Simulation summary

Compound	System	Method	Remark	Result
polar α-In2Se3-type monolayer Al2Se3 covered with a monolayer of ZrSe2	1×1 on 1×1 cells, the polar layer strained to fit, the polar layer's dipole towards ZrSe2, which lies on its fourfold side	optB86b-vdW	not checked against measurements; rough, as the gap is nearly or fully closed	VBO (ZrSe2 − polar layer) -0.402 eV; Ev of ZrSe2 (vacuum level below the polar layer set to zero) -6.996 eV; conduction band offset of ZrSe2 relative to the polar layer -1.713 eV; conduction band minimum of ZrSe2 relative to the vacuum level below the polar layer -6.598 eV
single-layer WSe2 stacked on polar single-layer CuBiP2Se6	2×2 on 1×1 cells, the polar layer strained to fit, the polar layer's dipole away from WSe2, which lies on its side without the Cu	rev-vdW-DF2	not checked against measurements	VBO (WSe2 − polar layer) 0.666 eV; Ev of WSe2 (vacuum level below the polar layer set to zero) -5.028 eV